Simulation summary

## baddeleyite-type HfO₂, C-W pair (C_O–W_Hf), charge -1, spin 1/2, on the O site with 4 Hf at a mean 2.20 Å, about C1 symmetry, nucleus: Hf with 7 O at 2.04 to 2.27 Å, 3.43 Å from the atom with the most spin
HSE06 results
net unpaired spin inside the atomic Voronoi polyhedron: 0.003 electrons
d-projected spin magnetization within the atom's PAW sphere: 0.002 electrons